Calculated properties

Crystal	Space group	Case	Functional	Result	experiment
La2O8I2	Pca21	-	r2SCAN, of the electrons alone, at long wavelengths	optical index n 2.066; birefringence 0.073	-
MnNiLi3O5	C2	-	r2SCAN+U	E_f -1.89 eV per atom	-
Rh2Ru2Li	R3m	-	DFT (r2SCAN)	net magnetic moment μ 0.00 μB per atom	-
Ca6La6O3(BO3)8	Cm	-	r2SCAN, static, by perturbation theory	static Kurtz–Perry effective NLO coefficient d_KP 1.77 pm/V; largest zero-frequency second-harmonic coefficient d for co-polarized fields 2.62 pm/V	-
NbS2Cl2	C2/m	temperature: 300	r2SCAN+rVV10	vdW-corrected r2SCAN phonon thermal conductivity κ_ph in the direction of best heat conduction at 300 K 11.8 W m⁻¹ K⁻¹; isotopically pure average lattice thermal conductivity at 300 K (r2SCAN, BTE) 6.87 W m⁻¹ K⁻¹; four-phonon contribution to the total scattering rate of heat-carrying phonons at 300 K (BTE, r2SCAN) 6 %; phonon mean free path at which the normalized cumulative κ_L reaches 0.5 (BTE with r2SCAN, T = 300 K) 51.2 nm	-
PtBaP	P-6m2	-	DFT (PBEsol)	lowest principal resistivity ρ_min at 300 K (phonon scattering only) 32.21 uOhm cm; electrical resistivity anisotropy ratio (max/min) 18.60; phonon-limited electrical resistivity at 77 K from the Ziman formula 9.13 uOhm cm; phonon-limited (1/ρ)(dρ/dT) at T = 300 K 0.35 % per K; Drude scattering time τ at 300 K 5.0 fs; plasma frequency (PBEsol) 4.58 eV	-
MgLi4S3	R-3m	-	DFT (r2SCAN)	theoretical E_g^dir 4.59 eV	-
HgK2F2	I4/mmm	-	G0W0 with the Bethe-Salpeter equation (from r2SCAN)	lowest direct exciton energy (G0W0+BSE) 3.78 eV; theoretical excitonic binding energy entering the optical bandgap 0.82 eV	-
CaMgCd2	Fm-3m	-	DFT (r2SCAN)	density 5.02 g cm⁻³; decomposition energy (negative if stable) 4 meV per atom; cohesive energy E_c 1.76 eV per atom; DOS at the Fermi level 0.52 per eV per atom	-
Li2ThC3N6	P63/mcm	-	hybrid DFT (HSE06)	theoretical E_g^dir 4.47 eV	-
NaNH2	C2	-	r2SCAN+D3	density 1.67 g cm⁻³	NaNH2 (Fddd): density 1.39 g/cm³ (298 K)
TaSeS	R3m	-	DFT (PBE)	density 6.88 g cm⁻³; decomposition energy (negative if stable) -3 meV per atom; cohesive energy E_c 5.55 eV per atom; DOS at the Fermi level 0.90 per eV per atom	-